First-principles data

[r²SCAN+SOC] Ga3 Hf4 Pt1 (Pmm2), neutral gallium-on-platinum antisite, periodic cell with 32 atoms: D(E) averaged from about 0.4 eV below to about 0.4 eV above E_F = 0.553 states/eV per atom
[optB88-vdW] Nb3 Se2 (I4/mmm): formation enthalpy = -0.61 eV per atom